LC-ωPBE-D3(BJ)/SMD//B3LYP-D4 predicts that the aqueous cleavage of the Ge-Ge bond of Ge(OH)2-Ge on an edge of a ten-atom cage cut from germanium and capped with H, as on a (100) face (a cluster model of germanium) by water (in neat water with 3 additional explicit waters, direct route without adduct formation) (remark: this method missed its lab check; the change with temperature is unreliable; rough, as its top isn't a saddle; ωB97M-V's barriers for Ge and SiGe are far above those from measured etch rates) has a common logarithm of the transition-state theory (TST) rate per bond per second in pure water at 80 °C of -11.3 and a common logarithm of the transition-state theory (TST) rate per bond per second in pure water at 160 °C of -8.4. DFT-r2SCAN gives aluminum-doped cubic ZnS (space group F-43m), 1.56% Zn-site substitution, 4.0×10²⁰ cm⁻³ (periodic dopants in charge state q = 0, undoped lattice parameters from r2SCAN) (remark: not checked against measurements) a change in Fermi level penetration into the conduction band caused by the spin–orbit interaction (undoped host, rigid-band model, matched electron concentration) of 0.000 eV. r2SCAN + Landauer transport gives Co substituting for Ru at the Σ7 (321)[-111] symmetric tilt grain boundary in CsCl-type RuAl (3.0 solute atoms per nm²) (remark: this method missed its lab check on pure metals' clean boundaries; the functionals differ widely on the added resistance; what a magnetic solute adds depends strongly on the functional; the functionals differ on the solute's moment; may not be converged) a change in specific resistance relative to the clean grain boundary of -0.090 fΩ m², a resistance-area product of 1.03 fΩ m², a mean electron reflection probability of 58.4 % and a Landauer conductance per unit area of 0.5689 ×10¹⁵ S/m². HSE06 on r2SCAN geometries gives a Zn atom (bonded to 4 O at 1.93 to 2.03 Å) (the lower in coupling of 2 such) in amorphous Ga-Zn oxide (Ga:Zn = 1:1) (defect-free, quenched sample 4) (remark: such values missed their lab check; a learned potential made the glass; the sign means little, as η is near 1) a ⁶⁷Zn NMR quadrupolar coupling parameter C_Q of 16.0 MHz. transition-state theory with Eckart tunneling on ωB97M-V//ωB97X-D3(BJ) gives the gas-phase reaction ReCl5 + N2H4 → Re(NH2NH)Cl4 + HCl (remark: this method missed its lab check on rates; overstated, as the saddle lies below the reactants; strong spin-orbit coupling is left out) a log₁₀[k∞(100 °C)/(cm³ molec⁻¹ s⁻¹)] of -9.4, a log₁₀[k∞(200 °C)/(cm³ molec⁻¹ s⁻¹)] of -9.8, a log₁₀[k∞(300 °C)/(cm³ molec⁻¹ s⁻¹)] of -10.4 and a log₁₀[k∞(400 °C)/(cm³ molec⁻¹ s⁻¹)] of -10.9. rev-vdW-DF2 gives SiCl4 on Si-terminated NiSi2(111) with 13.0 preadsorbed Si atoms per nm² (1.15 nm² of surface per periodic cell) (remark: this method missed its lab check on clean surfaces) an adsorbate binding energy (negative = attractive) of -0.47 eV and a ΔE_ads relative to the clean surface (positive = weaker adsorption) of -0.06 eV. DFT-r2SCAN gives a Ga atom (bonded to 4 O; 3.79 Å from the defect) at an O vacancy with one H 3.6 Å away (charge -1; as H on metal; the missing O was bonded to 2 In and 1 Zn; the metals nearest to the vacant site are Zn at 1.4 Å, Ga at 1.5 Å, In at 2.4 Å, Zn at 2.9 Å and Zn at 3.5 Å) in InGaZnO4 (amorphous, quench rate = 3 K/ps) (remark: not checked against measurements; a learned potential made the glass; metals trap two of the electrons, and in HSE06 such forms are almost never as stable as charge +1; without the cell's charged background, about 0.2 eV higher per unit of positive charge; with the core hole its sign may differ) an initial-state Ga 1s core-level binding energy shift relative to the Ga average in the defect-free film of -0.12 eV and an initial-state Ga 1s core-level shift (CLS) from the same atom's binding energy in the pristine structure of -0.28 eV. harmonic transition-state theory on rev-vdW-DF2 predicts that the reaction AlH3(N(CH3)3)* → AlH2(N(CH3)3)* + H* on Al/Rh-terminated RhAl(110) precovered with 15.8 Al per nm² (1.01 nm² cell) (remark: this method missed its lab check on clean surfaces' barriers; the surface itself rearranges; an adsorbed state may be short-lived; the barrier may be too high, as the path starts above the reactants' lowest state; may be too fast, as any rise to the separated fragments isn't counted) has a log10 kf(200 °C) in s⁻¹ of 6.4, a log10 kf(300 °C) in s⁻¹ of 7.5 and a log10 kf(400 °C) in s⁻¹ of 8.3.